Simulation summary

Q: What does r2SCAN meta-GGA give for an As_Nb center (8-fold site) in hexagonal Nb5Si3 (1/20 substitution)?
A: The unit-cell parameter a is 7.581 Å, the cell length c is 5.204 Å, the average distance from the dopant site to its 8 nearest neighbors is 2.673 Å and the relative change in mean atomic volume is -0.265 %.

Q: What does M06-2X give for thortveitite-type O7Si2Y2?
A: The theoretical max. energy gap near E_F is 8.999 eV and the theoretical occupied-unoccupied gap is 8.999 eV.

Q: What does PET-OMat-S+D3(BJ) (machine-learned potential) give for Ga2In4Se3Te3 (space group Cm, #8)?
A: The G_VRH is 15.21 GPa, the Young's modulus (Voigt–Reuss–Hill average) is 38.35 GPa and the ν_VRH is 0.261.

Task: estimate the r2SCAN+rVV10 result for a F_O center in Fe2O3 (space group R-3c, #167) (16.7% F substitution) (remark: doubtful: the cells may be in different spin or electronic states, so their differences needn't come from the stated change).
Answer: net μ_spin per cell 19 Bohr magnetons